DFT results

DFT-r2SCAN run on Pt8 Sn1 (space group I4/mmm), (001) facet, thickness t = 4.0 Å finished: average nearest-neighbor distance = 2.691 angstrom, film thickness (nucleus to nucleus) = 2.825 angstrom, shortest interatomic contact = 2.661 angstrom
DFT-r2SCAN run on Mn1 Pt3 (space group P63/mmc), (0001) facet, thickness t = 11.2 Å finished: average nearest-neighbor distance = 2.740 angstrom, film thickness (nucleus to nucleus) = 9.168 angstrom, shortest interatomic contact = 2.717 angstrom
DFT-r2SCAN run on ZrNiAuAl (space group P-3m1), (11-20) surface, 10.6 Å film finished: average nearest-neighbor distance = 2.529 angstrom, film thickness (nucleus to nucleus) = 8.874 angstrom, shortest interatomic contact = 2.396 angstrom
DFT-r2SCAN run on Mo3 Nb2 Ta1 (space group Amm2), (110) facet, thickness t = 7.8 Å finished: average nearest-neighbor distance = 2.610 angstrom, film thickness (nucleus to nucleus) = 6.448 angstrom, shortest interatomic contact = 2.498 angstrom